Calculated properties

At the DFT (PBEsol) level, Li$_2$InGaSe$_4$ (I$\bar{4}$2m) shows a mean atomic volume of 23.3 Å^3/atom.